DFT results

r²SCAN+rVV10 predicts that Hf single atom on defective free-standing 1H-MoTe$_2$ monolayer with one missing Mo atom (landing site, 62 atoms in the sheet supercell) (remark: the spin state depends on the k-mesh) has a highest occupied molecular orbital (HOMO) energy with respect to the vacuum on the atom's side of the sheet of -5.05 eV and a lowest unoccupied level relative to vacuum on the atom side of -4.73 eV.
PBEsol on HSE06 geometries predicts that the Nb–Zr complex (NbHf–ZrHf) in baddeleyite-type HfO$_2$ (charge 0, spin 1/2, about C1 symmetry, nucleus: Nb with 7 O at 2.00 to 2.26 Å, part of the defect and with the most spin) (remark: transition-metal guests' couplings missed their lab check; the orbital term is left out, and may be large) has an anisotropic hyperfine constant b of ⁹³Nb (A∥ = a + 2b) of 93.0 MHz.
HSE06 hybrid DFT predicts that a Cu interstitial defect (Cu$_{i}$) in ordered In$_{0.5}$Al$_{0.5}$P (space group P$\bar{4}$m2) (remark: a lower state may be missing; this method missed its lab check) has a maximum stable charge state, q$_{max}$ of 1 e and a lowest stable charge state of 0.00 e.
optB88-vdW//rev-vdW-DF2 gives the SiCl$_2$SiCl$_3$–Cl bond-breaking step Si$_2$Cl$_6$* → SiCl$_2$SiCl$_3$* + Cl* on Si-terminated Mo$_3$Si(110) with 3.0 PF$_3$ nm⁻² preadsorbed (1.35 nm² surface supercell) (remark: the same calculation in rev-vdW-DF2 missed its lab check on clean surfaces' barriers; the layer rearranges into a higher form than its reference, and a lower one may exist; it binds differently on the clean surface; the clean surface's value is doubtful) a transition-state destabilization relative to the clean surface, both energies referenced to the gas (positive = less stable) of 0.24 eV.
HSE06 on r²SCAN geometries gives a Zn atom (bonded to 4 O at 1.93 to 2.03 Å) in Ga-Zn-O in the amorphous phase (Ga:Zn at. ratio 2:1) (defect-free quenched configuration #4) (remark: such values missed their lab check; a learned potential made the glass) a C_Q(⁶⁷Zn) of -15.1 MHz.
r²SCAN on HSE06 geometries gives Si on P's site in zinc-blende GaP (space group F-43m) (charge 0, spin 1/2, about Cs symmetry, nucleus: Ga with 3 P at 2.35 to 2.39 Å and 1 Si at 2.37 Å, 2.37 Å from the atom with the most spin, mean of 2 alike) (remark: probably depends on the cell's size; sensitive to the k-mesh; the isotropic part lacks core polarization; in a test radical the isotropic part was over 25% off the all-electron value) an isotropic hf interaction constant a of ⁶⁹Ga of -12.1 MHz and a b(⁶⁹Ga) (axial hf term, A∥ = a + 2b) of 5.34 MHz.
PBEsol on r²SCAN+rVV10 geometries gives Ruddlesden-Popper Sr4Ti3O10 with 1 Ba for Sr in 2 formula units (stress-free, space group Amm2, the ideal Ruddlesden-Popper cell's axes a ≤ b) (remark: not checked against measurements) a mean Ti Born charge Z* parallel to a of 7.14 e, an average Born effective charge of Ti along the b axis of 7.14 e, an average Born effective charge of Ti along the c axis of 6.17 e, a mean O Born charge Z* parallel to a of -3.14 e, an average Born effective charge of O along the b axis of -3.14 e and an average Born effective charge of O along the c axis of -2.93 e.
DFT (PBEsol) predicts that HfO$_2$ (polar orthorhombic, No. 29) doped with Sc and V on 6.25% and 6.25% of the cation sites respectively (σ = 0, one Hf$_{28}$Sc$_2$V$_2$O$_{64}$ SQS supercell, coherent polarization reversal with polar/spacer layer exchange) (remark: the same calculation in r2SCAN+rVV10 missed its lab check; another path to the same state is lower; real films switch at far lower fields) has an intrinsic coercive field from the maximum slope of the switching path, forward of 11.6 MV/cm and a backward intrinsic coercive field (maximum-slope estimate from the switching path) of 11.1 MV/cm.